Simulation summary

* (-111) facet of monoclinic ZrO$_2$, bare before replacement of O by 2 F at 10.5 nm⁻², recoil ejection of ZrF from the surface, kick along the outward normal to the group ZrF as a whole with ligands that it shared with its neighbours, which has 3 Zr-O, 4 Zr-F and 1 F-Zr bonds to the surface and whose Zr lies 4.33 Å below the highest atom, 1.33 nm² cell at 0 K: r2SCAN molecular dynamics (remark: not checked against measurements; may be off, as the trajectory didn't conserve energy well) estimated outward kinetic energy E$_k$ retained by ZrF$_2$O after ejection by a recoil of 19.78 eV 1.09 eV
* amorphous InGaZnO4 with 6.9 OH per nm², reaction O-HfCl3* + H2O → O-HfCl2(OH)* + HCl (co-reactant's ligand exchange; following O-H* + HfCl4 → O-HfCl3* + HCl; the grafted Hf is bonded to one O and one OH of the surface), 1.16 nm² cell: RPBE//r2SCAN+rVV10 (remark: r2SCAN+rVV10 missed its lab check on barriers; a higher saddle may lie on the way; one patch of a glass that a learned potential made; other bonds change too; the reference surface relaxed to a lower form; the saddle may be that of another motion) forward activation energy, maximum minimum-to-transition-state rise 1.17 eV, apparent activation energy (TS relative to the separated reactants) 0.57 eV, E$_a$,overall incl. desorption (largest energy increase from any state to a later one) 1.17 eV